DFT results

Q: What does DFT (LDA) give for the (100) surface of In4AlPAs4 (I-4m2) (6.3 Å film)?
A: The VBM depth below vacuum is 5.22 eV.

Q: What does PBEsol+D3 give for an atomically thin sheet of monoclinic InGa2Te3 (Cm, No. 8) (1 layer)?
A: The VBM depth below vacuum is 4.89 eV.

Task: estimate the SG4 result for the (010) face of monoclinic Zn2SeTe (Cm, No. 8) (10.4 Å film).
Answer: VBM depth below vacuum 5.28 eV

Q: What does DFT-r2SCAN give for an atomically thin sheet of monoclinic PdP2S6 (C2, No. 5) (1 layer)?
A: The VBM depth below vacuum is 6.39 eV.

Task: estimate the DFT-r2SCAN result for the (10-10) face of trigonal Sr2CdO3 (P-3m1, No. 164) (6.1 Å film) (remark: doubtful: the cells may differ in a second way, such as a distortion that only some of them made, so their differences needn't come from the stated change).
Answer: VBM depth below vacuum 4.57 eV

Measurements on Zn2SnO4 (Fd-3m) find an ionisation energy of 7.94 eV.
Task: estimate the DFT-r2SCAN result for the (110) surface of Zn2SnO4 (Cmmm) (14.4 Å film).
Answer: VBM depth below vacuum 6.62 eV

Task: estimate the r2SCAN+rVV10 result for the (11-20) face of rhombohedral NaScS2 (R-3m, No. 166) (5.6 Å film).
Answer: VBM depth below vacuum 4.94 eV

Q: What does HSE06+D3 give for an atomically thin sheet of monoclinic TeS2 (C2, No. 5) (1 layer)?
A: The VBM depth below vacuum is 6.22 eV.